r2SCAN+U run on cubic Cs4PaU3O12 (Im-3m) finished: shortest U–O bond length = 2.19 Å, shortest Pa–O bond length = 2.21 Å, shortest Cs–O bond length = 3.11 Å
r²SCAN run on monoclinic Ba7RhAu4 (Cm) finished: shortest Ba–Rh bond length = 2.97 Å, shortest Ba–Au bond length = 3.23 Å
r²SCAN run on VCoNiGa (I-4m2) finished: shortest Co–Ga bond length = 2.50 Å, shortest V–Co bond length = 2.50 Å, shortest V–Ni bond length = 2.50 Å
r2SCAN+rVV10 run on C6H16Cl2GeN8 (C2/c) finished: shortest C–H bond length = 1.08 Å, distance between nearest nitrogen atoms = 1.14 Å, shortest C–N bond length = 1.49 Å, shortest Ge–N bond length = 1.96 Å, shortest Ge–Cl bond length = 2.29 Å